DFT results

crystal	symmetry	functional	energy relative to the composition-weighted average of SnPbGe$_2$Si$_8$ and SnPbC$_2$Si$_8$ in their P1 forms [meV/atom]
PbSnGeCSi$_8$	P1	HISS	17.41